## ZrSi5C5Sn (space group Cm)
MACE-MPA-0 (machine-learned potential) results
shear modulus (Hill average): 69.48 GPa
Young's modulus (Hill average): 179.6 GPa

## Zn4GeSiO8 (space group P3m1)
rigid-ion Morse (force field) results
shear modulus (Hill average): 36.73 GPa
Young's modulus (Hill average): 99.64 GPa
elastic constant C11: 140.0 GPa
elastic constant C12: 99.03 GPa
elastic constant C13: 66.01 GPa
elastic constant C33: 339.0 GPa

## W₂SeTe₃ (space group P3m1, #156)
PBE+D3(BJ) results
shear modulus (Hill average): 43.15 GPa
Young's modulus (Hill average): 101.2 GPa
elastic constant C11: 157.6 GPa
elastic constant C12: 25.94 GPa
elastic constant C13: 15.14 GPa

## BAl6PAs6 (space group Imm2)
PET-MAD-S 1.6 (machine-learned potential) results
shear modulus (Hill average): 46.92 GPa
Young's modulus (Hill average): 116.4 GPa
Poisson's ratio (Hill average): 0.240
Vickers hardness (empirical estimate): 7.084 GPa
longitudinal speed of sound in a polycrystal: 6.128 km/s
transverse speed of sound in a polycrystal: 3.583 km/s